First-principles data

Compound & Space group & Case & Theory & Result \\
\hline
(110)-oriented tetragonal silicon diselenide surface & I-42d, tetragonal & slab: large & the study of adsorption in HSE06 (starting from r2SCAN+rVV10's structures) & CO adsorption energy (HSE06) -0.22 eV \\
(30-31)-oriented kagome iron monostannide surface & P6/mmm, hexagonal & - & r2SCAN & γ_surf 1.11 J/m² \\
BaGa2Te4 & I422 & - & r2SCAN+rVV10 & cell volume per atom 34.8 Å³ per atom \\
LuPuO4 & Fddd & - & r2SCAN & formation energy -3.46 eV/atom \\